First-principles data

Within DFT (PBEsol), Na2LiOCl (P4/mmm, no. 123) is found to have a static dielectric constant of 10.5.

NaAlSnTe4 (I-4, no. 82) was studied in DFT (r2SCAN), where its static dielectric constant equals 9.0.

Within DFT (r2SCAN), CsBaF3 (R3c, no. 161) is found to have a static dielectric constant of 9.4.

Cs4Pt2S2TeSe (Cm) (at 4 GPa) was studied in DFT (r2SCAN), where its static dielectric constant equals 8.5.

NaZrO3 (C2/m, no. 12) was studied in DFT (r2SCAN), where its static dielectric constant equals 15.4.

Within r²SCAN+D3(BJ), BiSbTe5 (Cm) (remark: doubtful) is found to have a static dielectric constant of 45.2.

Within DFT (PBEsol), Mg2Zn3STe4 (R3m, no. 160) (+0.5% biaxial strain in the (11-20) plane) (remark: doubtful) is found to have a static dielectric constant of 10.1.

Na2SrSiO4 (I-42m, no. 121) was studied in DFT (PBEsol), where its static dielectric constant equals 19.6.